Simulation summary

adsorbed C2H5 on Me-amd-precovered (2.5 nm⁻²) Ir(111), 1.61 nm² cell, Me-amd: N,N'-dimethylacetamidinate
functional: r²SCAN+rVV10//rev-vdW-DF2
remark: the same calculation in rev-vdW-DF2 missed its lab check on clean surfaces
formation energy (against CH4(g) and H2(g)): 0.83 eV

HCO adsorbed on Ru(0001) precovered with 1.3 chd per nm², 1.59 nm² cell, chd: 1,3-cyclohexadiene
functional: rev-vdW-DF2
remark: this method missed its lab check on clean surfaces; an adsorbed state may be short-lived; the search may have missed a lower arrangement of the layer
formation energy (against CH4(g), H2O(g) and H2(g)): 1.12 eV

CH3N(ads) on Pt(111)
functional: r²SCAN+rVV10//rev-vdW-DF2
remark: the same calculation in rev-vdW-DF2 missed its lab check
formation energy (against CH4(g), NH3(g) and H2(g)): 0.73 eV

Si on C's site near the interface of nitrided SiO2 on the polar faces of 4H-SiC, 3.1 Å into the 4H-SiC from interface 2, the C face, (000-1), of 4H-SiC against nitrided SiO2, at a site bonded to 4 Si, Fermi level at the VBM of 4H-SiC, against Si and graphite
functional: HSE
remark: one site in one model; includes a wider rearrangement of the stack; not converged with the cell's size; not checked against measurements
formation energy (charge +4): 2.11 eV
formation energy (charge +3): 2.40 eV

NH2NH adsorbed on Mo(110) precovered with 4.5 N(CH3)2 per nm², 1.12 nm² cell
functional: RPBE//rev-vdW-DF2
remark: the same calculation in rev-vdW-DF2 missed its lab check on clean surfaces; the layer rearranges into a higher form than its reference, and a lower one may exist
formation energy (against NH3(g) and H2(g)): 1.53 eV
change in adsorption energy from the clean surface (positive if weaker): 0.97 eV

single silicon vacancy near the boundary between SiO2 and (110) Si0.75Ge0.25 epitaxially strained to Si, z = 8.5 Å into Si0.75Ge0.25 from interface 2, NN: 1 Ge + 3 Si, EF = Si0.75Ge0.25 VBM, against Si
functional: HSE
remark: one site in one model; a nearby site is lower; a lower state of another sort isn't counted; not checked against measurements
formation energy (charge +1): 3.89 eV
formation energy (charge 0): 3.62 eV
formation energy (charge -2): 5.01 eV

RhCl(ads) on (Al,Rh)-terminated RhAl(110) with Al(CH3)(ads) already present at 6.9 nm⁻², supercell area of 1.01 nm²
functional: optB88-vdW//rev-vdW-DF2
remark: the same calculation in rev-vdW-DF2 missed its lab check on clean surfaces; an adsorbed state may be short-lived
formation energy (against Rh(s), HCl(g) and H2(g)): -2.22 eV
change in adsorption energy from the clean surface (positive if weaker): -1.93 eV

O vacancy near the a-SiO2/monolayer-MoS2 interface, depth 5.1 Å in a-SiO2 from interface 1, 2-fold Si-coordinated site, EF = EV(1L-MoS2), O2 molecule as reference
functional: r²SCAN+rVV10
remark: one site in one model; not converged with the cell's size; not checked against measurements
formation energy (charge +2): 5.40 eV

O interstitial near the amorphous HfO2/amorphous Al2O3 interface, in a-Al2O3, 5.5 Å from interface 1, nearest neighbours 1 Al + 1 O (q = +1) and 3 Al (q = -2), EF at the top of the a-HfO2 valence band, vs. O2 molecules
functional: HSE
remark: one site in one model; not converged with the cell's size; not checked against measurements
formation energy (charge -2): 4.87 eV

O interstitial near the amorphous Al2O3/amorphous SiO2 interface, 0.7 Å into the amorphous SiO2 from interface 2, bonded to 1 Al + 1 Si at charge +1, bonded to 1 Al + 1 Si at charge -2, Fermi level at the VBM of amorphous Al2O3, against O2 molecules
functional: HSE
remark: one site in one model; the defect moves or rebonds away from this site; its depth differs with its charge; not checked against measurements
formation energy (charge -1): 3.08 eV
formation energy (charge -2): 5.20 eV

molecular O2 trapped interstitially in an amorphous In/Ga/Zn oxide, In:Ga:Zn = 4:2:3, at a site beside a void where it rests at charge 0 as a triplet O2 molecule, with O bonded to Zn at 2.32 Å, Zn at 2.37 Å, and O bonded to Zn at 2.23 Å, Fermi level at the conduction band minimum, against O2 gas
functional: r²SCAN
remark: a learned potential made the glass; not checked against measurements, and a related check on crystals missed; without dispersion; one site in one model; in a larger cell the conduction band may take its electrons
formation energy (charge -2): 0.32 eV

an Al vacancy near the interface of SiO2 on the polar faces of Al0.25Ga0.75N, 3.9 Å into the Al0.25Ga0.75N from interface 2, the N face, (000-1), of Al0.25Ga0.75N against SiO2, at a site bonded to 4 N, Fermi level at the VBM of Al0.25Ga0.75N, against fcc Al
functional: HISS
remark: one site in one model; not converged with the cell's size; an unsure charge correction; a hybrid's energy for a metal is a doubtful reference; not checked against measurements
formation energy (charge -3): 16.55 eV